Simulation summary

Calculations on Mg4Ti4B6O5 [R-3m, no. 166] with PBE yield an atomic volume of 9.2 A^3/atom.